{"compound": "SiO2(101) (α-cristobalite), 4.9 nm⁻² single silanols + 2.5 nm⁻² added HF", "system": "one impact of a neutral 25 eV Ar atom, normal incidence, aim point 0.1 Å from the highest-lying Si, line–atom distances 0.65 Å (F, 0.4 Å above top) and 0.10 Å (Si, 1.1 Å below top), 0 K slab, depth = distance below the highest host atom, negative when above", "method": "r2SCAN molecular dynamics", "remark": "one trajectory, not a mean", "distance from the projectile to the nearest atom at 64.2 fs [Å]": 2.55, "distance from the projectile to the nearest atom at 104.7 fs [Å]": 2.95, "distance from the projectile to the nearest atom at 148.2 fs [Å]": 2.65, "distance from the projectile to the nearest atom at 193.2 fs [Å]": 2.71, "distance from the projectile to the nearest atom at 238.2 fs [Å]": 3.43}
{"compound": "Ru(0001) without adsorbates", "system": "one impact of a neutral 15 eV Ar atom, normal incidence, impact parameters 0.77 Å to top-layer Ru and 1.30 Å to Ru at depth 2.0 Å, slab at 0 K, depth measured from the topmost host atom, positive inward", "method": "r2SCAN molecular dynamics", "remark": "one trajectory, not a mean", "distance from the projectile to the nearest atom at 64.8 fs [Å]": 2.45, "distance from the projectile to the nearest atom at 76.3 fs [Å]": 2.89, "distance from the projectile to the nearest atom at 87.5 fs [Å]": 3.40, "distance from the projectile to the nearest atom at 109.7 fs [Å]": 4.11, "distance from the projectile to the nearest atom at 120.8 fs [Å]": 4.53}